Computed values

Crystal & Symmetry & System & Method & Remark & Result \\
\hline
V2AlC & P63/mmc & interstitial Mn & PBEsol on r2SCAN geometries & - & magnetic moment of Mn 0.68 μB \\
ruthenium & P63/mmc & Mn-H pair (Mn on Ru's site and interstitial H), 96-site cell, d_pair = 3.30 Å, 3 host neighbors in common, CN(H–Ru) = 6 & r2SCAN & the functionals find different magnetic states; this functional magnetizes the host in some of these cells, perhaps spuriously & magnetic moment of Mn 3.23 μB; magnetic moment of H 0.00 μB \\
ScAl & Pm-3m & aluminum-site manganese (Mn_Al) & PBEsol on r2SCAN geometries & - & magnetic moment of Mn 0 μB \\